Task: estimate the r2SCAN result for Co<sub>3</sub>Pt<sub>4</sub>Ni (100) in I4/mmm (7.5 Å thick film).
Answer: WF 5.04 eV

Q: What does SevenNet-l3i5 (machine-learned potential) give for a neutral Ge vacancy (site 3 of 5) in SiGe5N8 in Pm (28-atom cell, from the pure elements)?
A: The energy of formation is 8.98 eV.

Q: What does r2SCAN give for D019 MoIr<sub>3</sub> (10-10) (4.7 Å thick film)?
A: The computed energy gap is 0.00 eV.

Q: What does PBEsol give for Nb<sub>3</sub>WMo<sub>8</sub> (001) in Immm (4.7 Å thick film)?
A: The computed energy gap is 0.00 eV.

Q: What does AM05 give for a (10-10)-cut slab of Ni<sub>6</sub>Zn<sub>2</sub>Ge (approximately 12 Å thick, indexed in the ordered unit cell, with Pt on the outermost Ni sites)?
A: The D(E) averaged from about 0.2 eV below to about 0.2 eV above E<sub>F</sub> is 0.792 states/eV per atom.

Task: estimate the r²SCANh result for Li<sub>Na</sub> in Fr<sub>2</sub>NaTlCl<sub>6</sub> in Fm-3m (substituted fraction x = 1/4).
Answer: computed largest E<sub>g</sub> near the Fermi energy 3.087 eV and computed E<sub>gap</sub> (HOMO-LUMO) 2.987 eV

Q: What does r2SCAN give for Na<sub>2</sub>TiNi<sub>2</sub>S<sub>4</sub> in C2/m?
A: The volume per atom is 16.8 Å³/atom.

Q: What does r²SCAN+rVV10 give for an isolated sheet of Mg<sub>2</sub>SeI<sub>2</sub> in R-3m (3-layer-thick film)?
A: The electron affinity χ is 3.25 eV.

Task: estimate the r²SCAN+D3(BJ)-ATM+SOC result for Ag<sub>2</sub>HgSnS<sub>3</sub>Te in Cm.
Answer: computed E<sub>g</sub>^dir 0.152 eV

Q: What does HSE06 give for a neutral Mg vacancy in MgAu4CuAl2 in R-3m (32-atom cell, from the pure elements) (remark: doubtful: it includes the strain energy of another functional's geometry)?
A: The energy of formation is 1.03 eV.

Task: estimate the MS-PBEl result for Cr<sub>V</sub><sup>0</sup> (8-fold site) in V<sub>4</sub>W<sub>3</sub>Cr in P4/mmm (32-atom supercell, elemental reference states) (remark: doubtful: it includes the strain energy of another functional's geometry).
Answer: energy of formation 0.21 eV

Q: What does PBEsol+DMFT give for Co<sub>3</sub>Ge<sub>2</sub> (10-11) in R-3m (8.3 Å thick film)?
A: The largest screened d-shell local moment in the paramagnetic phase is 0.860 μB, the largest instantaneous d-shell moment m<sub>inst</sub> is 1.575 μB and the quasiparticle mass enhancement is 1.892.